Computed values

When α-CuInSe2 is calculated with r2SCAN meta-GGA, the lattice constant a is 5.809 Å and the lattice parameter c is 11.66 Å. In the lab, it shows a = 5.789, c = 11.612 Å (chalcopyrite, 298 K).
When the (110) surface of L10 AuAg (P4/mmm) (10.3 Å film) is calculated with DFT (PBE), the ⟨dNN⟩ is 2.903 Å and the slab thickness between the outermost nuclei is 8.307 Å.
We ran DFT (PBEsol) on CoAu3Cu2Sn6 (P-3m1, No. 164) and found that its DOS within ~0.4 eV of EF is 0.444 states/eV per atom.
When substitutional P on the Se site (site 3 of 3) in SnGeSSe3 (P3m1, No. 156) (1/12 substitution) is calculated with r²SCAN+D3(BJ), the net spin magnetization integrated over the cell is 1 Bohr magnetons and the highest spin magnetic moment among all atomic sites is 0.290 Bohr magnetons.
We ran DFT-LDA on a (001) slab of Na2SO4 (V) (9.4 Å slab) and found that its E_vac − E_VBM is 7.1 eV.
We ran r2SCAN meta-GGA on the (010) surface of TiNbB2 (Amm2) (6.5 Å film) and found that its surface energy per unit area is 3.7 J/m2.
We ran DFT (PBEsol) on neutral Se on the Zn site in pyrite-type ZnSe2 (24-site supercell) and found that its average displacement of first-nearest-neighbor atoms away from the defect site is 0.116 Å and its displacement d_max of the most displaced host atom is 0.117 Å.
When half-Heusler TiCoSb (F-43m) is calculated with DFT (PBE), the computed smallest direct gap is 1.704 eV.
When In substituting for Zr in BaZrO3 (Cmmm) (under +0.8% of biaxial strain in the (110) plane, 25% In) is calculated with WC (remark: doubtful: the moment doesn't fit the electron count, so bands are partly filled on this k-mesh), the net spin magnetization integrated over the cell is 0.756 Bohr magnetons and the highest spin magnetic moment among all atomic sites is 0.070 Bohr magnetons.
We ran DFT-LDA on the neutral H interstitial in Y2O3 (R-3c, No. 167) (30-site supercell) and found that its computed maximum gap around the Fermi energy is 2.244 eV and its computed energy gap between occupied and unoccupied states is 0.967 eV. When undoped Y2O3 (Ia-3) is measured, the band gap is 5.5 eV.
We ran DFT (PBEsol) on a (10-10) slab of wurtzite CdSe (7.4 Å slab) and found that its ⟨dNN⟩ is 2.572 Å, its slab thickness between the outermost nuclei is 5.546 Å and its shortest interatomic distance is 2.532 Å.
When PdNiSi2 (Pmm2) is calculated with DFT (PBEsol), the DOS within ~0.2 eV of EF is 0.286 states/eV per atom, the mean magnitude of the group velocity on the Fermi surface is 6.155 10⁵ m/s, the Hill shear modulus is 44.21 GPa, the VRH-averaged elastic modulus E is 122.5 GPa, the VRH Poisson's ratio is 0.386 and the isotropic aggregate VP is 5.728 km s⁻¹.